Calculated properties

Q: What does r2SCAN meta-GGA give for SnAu$_{2}$ [Fm-3m]?
A: The density of states N(E) averaged over approximately E$_{F}$ ± 0.2 eV is 0.352 states/eV per atom, the mean Fermi velocity ⟨v$_{F}$⟩ is 12.36 10⁵ m/s, the second-order elastic constant C$_{11}$ is 88.18 GPa, the second-order elastic constant C$_{12}$ is 93.18 GPa and the second-order elastic constant C$_{44}$ is -2.28 GPa.